First-principles data

RbMgAuTe2 (I-4m2), on the lattice of RbMgAgTe2; HSE06; calculated band gap 1.61 eV
In6 O12 W1 (R-3, rhombohedral), ε_[0001] = +2.4%, uniaxial; HSE06@PBE; calculated band gap 3.45 eV
Cu1 Li7 (Cmmm, orthorhombic); HSE06 (remark: doubtful: it relaxed to a cell whose proportions differ from the given one's by over 8%); calculated band gap 0.00 eV
C<sub>2</sub>H<sub>7</sub>ClN<sub>4</sub>O<sub>4</sub>S (P-1, triclinic); HISS; calculated band gap 5.09 eV
P2Se3 (P-3m1); PBEsol+D3(BJ) (remark: doubtful: the gap is so narrow that the bands may be crossed or inverted); calculated band gap 0.02 eV
C3 F6 (P-1, triclinic), under an applied pressure of 4 GPa; HSE06+D3(BJ); calculated band gap 6.54 eV
Co2CrGaO6 (R3); vdW-DF-C09; calculated band gap 0.30 eV
La4SbP2S (P2/m); MS0; calculated band gap 0.00 eV
B2 CoGa (Pm-3m), -1.5% biaxial strain in the (111) plane; WC; calculated band gap 0.00 eV
S2 Te1 Zn3 (P6<sub>3</sub>mc, hexagonal); CAM-B3LYP; calculated band gap 3.76 eV
ordered In<sub>0.2</sub>Ga<sub>0.8</sub>P<sub>0.2</sub>Sb<sub>0.8</sub> (I-4, tetragonal); PBEsol+D3 (remark: doubtful: the gap is so narrow that the bands may be crossed or inverted); calculated band gap 0.12 eV
B2 Co1 Ga1 O6 (R-3, rhombohedral), AFM stacking of FM (10-10) layers; r2SCAN; calculated band gap 0.71 eV
C<sub>14</sub>H<sub>14</sub>N<sub>4</sub>O<sub>4</sub> (P-1, triclinic); HSE06+D3; calculated band gap 3.17 eV
Sc2CuAgTe4 (Ima2); WC; calculated band gap 0.42 eV
Pb3SnZnTe5 (R3m); r2SCAN0 (remark: doubtful); calculated band gap 0.75 eV
Co4 Ge6 Mn1 (I-42m, tetragonal); PBEsol+DMFT; calculated band gap 0.00 eV